Calculated properties

MoSi2(110)/w-AlN(0001)/MoSi2(110) heterostructure under short-circuit boundary conditions, 8 cation planes thick, tetragonal MoSi2 strained to fit the film, abrupt single-domain model, polarized from bottom to top, with one N moved from the film's outermost layer into the electrode at the bottom interface, one per 75 Å², neutral cell, planes counted from the interface that the polarization points away from / r2SCAN+rVV10 (remark: not checked against measurements; an electrode reconstructed) / electronic density of states D(EF) in cation layer 1: 0.0050 per eV per cation / electronic density of states D(EF) in cation layer 2: 0.00027 per eV per cation / electronic density of states D(EF) in cation layer 3: 2.7e-05 per eV per cation / electronic density of states D(EF) in cation layer 4: 1e-05 per eV per cation / electronic density of states D(EF) in cation layer 5: 4.6e-05 per eV per cation / electronic density of states D(EF) in cation layer 6: 0.00060 per eV per cation
SiH3CH2CHCH2/NiSi(111) with mixed Ni/Si termination / optB88-vdW//rev-vdW-DF2 (remark: the same calculation in rev-vdW-DF2 missed its lab check; some starts fell apart, so it may be short-lived) / chemisorption or physisorption energy (negative if bound): -1.76 eV / ΔEf (vs. CH4(g), SiH4(g), H2(g)): 1.25 eV
monoclinic hafnium oxide [P2_1/c, no. 14], pair made of N incorporated on the O sublattice and an O monovacancy, charge state 0, total spin 1/2, O sites with CN = 4 (avg. O–Hf 2.20 Å) and CN = 3 (avg. 2.08 Å), point group ≈ C1 / HSE06 / total net spin on hafnium atoms: 0.66 electrons / total net spin on nitrogen atoms: 0.06 electrons / total net spin on oxygen atoms: 0.28 electrons
indium gallium zinc oxide [R3m, no. 160], Ta incorporated on the In sublattice / DD-RSH-CAM + a hydrogenic model with r2SCAN's band mass (remark: spin-orbit coupling matters here, and is left out; less sure for a partly filled d or f shell; the host's gap may be too wide) / E(2+/+) - E_VBM: 4.36 eV / E_CBM - E(2+/+): 0.11 eV / E(+/0) - E_VBM: 4.44 eV / E_CBM - E(+/0): 0.03 eV
hydrolysis of the Si–N bond in the silicon nitride cluster model Si(OH)3-NHSiH3 by water in aqueous solution, microsolvated by 3 additional waters, in pure water, associative channel / ωB97M-V/SMD//B3LYP-D4 (remark: this method missed its lab check; ωB97M-V's Si-N barriers are far below those from measured etch rates) / Gibbs free energy barrier at 25 °C (largest rise from the reactants or any preceding minimum): 88.9 kJ/mol / decadic logarithm of the Eyring–Polanyi rate per bond in s⁻¹ at 25 °C in neat water: -2.8
NiAs-type IrSn, after r2SCAN structural relaxation / LAK + Boltzmann transport with a constant relaxation time (remark: the same calculation in r2SCAN missed its lab check on Hall coefficients for a constant mean free path; a component's sign depends on the scattering that is assumed) / normal Hall coefficient at 295 K (low field along a, negative for n-type conduction): -0.631 ×10⁻¹⁰ m³/C / 295 K low-field ordinary Hall coefficient (B along c, electrons negative, holes positive): -0.587 ×10⁻¹⁰ m³/C / low-field ordinary Hall constant at 295 K, averaged over field directions (positive if hole-like): -0.616 ×10⁻¹⁰ m³/C
bare Si(001)-2×1, band of the antisymmetric Si-H stretch of SiH2 bonded to C and Ge (one mode per cell) at the reacting site after the step SiH3CH3(g) → SiH2CH3* + H* (at neighbouring atoms of two dimers in one row (bare Ge and bare Ge)), 2.4 nm² surface cell / rev-vdW-DF2 (remark: not checked against measurements; the product may have lower forms) / IR intensity per cell with the field normal to the surface: 4.0 km/mol
intermediate in the aqueous oxidation of the Si-Si bond of SiH-Si under the dimer of a nine-atom cage cut from Si(100) and capped with H (a cluster model of silicon) by HO2⁻, 3 further explicit waters, etchant at 1 mol/L, multistep oxidation; at this point: with the bond whole / ωB97M-V/SMD//B3LYP-D4 / Wiberg bond index (WBI) for the Si-Si bond to the departing group: 0.90 / IAO-derived charge of the silicon center: -0.01 e / IAO partial charge of the leaving silicon atom: 0.58 e
one I-for-Al substitution 2.8 Å deep in RuAl(100) with Al termination / r2SCAN+rVV10 on rescaled rev-vdW-DF2 geometries (remark: the same calculation in rev-vdW-DF2 missed its lab check on pure metals) / substitution energy ΔE_sub (I source: HI gas minus 0.5 H2, Al sink: solid Al): 3.79 eV / ΔE_seg (this site minus the equivalent site at 5.8 Å depth): 0.55 eV
the gas-phase reaction Al(CH2CHCH2)I2 → AlI2 + CH2CHCH2 / PBE0-D3(BJ) (remark: not checked against measurements) / molar reaction enthalpy at 298 K: 249.9 kJ/mol / ΔrS at 298 K, 1 bar: 168 J/(mol K)
reaction CH3C(CH2)CH2* → tmm* + H* on Mo/N-terminated β-Mo2N(001), tmm: trimethylenemethane / rev-vdW-DF2 (remark: not checked against measurements; the program warned about an electronic state) / ΔEr (each adsorbed species calculated separately): -0.58 eV
adsorbed AlHF2 on Al-terminated Al3Ti(110) / r2SCAN+rVV10//rev-vdW-DF2 (remark: the same calculation in rev-vdW-DF2 missed its lab check) / chemisorption or physisorption energy (negative if bound): -2.13 eV / formation energy referenced to solid Al and gas-phase HF and H2: -4.30 eV